Crystal; Case; Theory; Remark; Quadrupole coupling C_Q of ¹⁷O [MHz]; Field-gradient asymmetry η
amorphous InGaZnO4 of low density (5.24 g/cm³); O atom (bonded to 2 Ga and 1 Zn at 1.80 to 1.95 Å), defect-free, quenched sample 2; r2SCAN; "such values missed their lab check; a learned potential made the glass"; 5.00; 0.76